First-principles data

r2SCAN gives Sr2CaSnTe2Se2 [P2/m] an average distance from Te to its 6 nearest neighbors of 3.186 angstrom and an average distance from Se to its 6 nearest neighbors of 3.186 angstrom.
r2SCAN gives RbLiZnF6 [P312] (-1.5% uniaxial strain along [0001]) a volume per atom of 15.3 Å³/atom.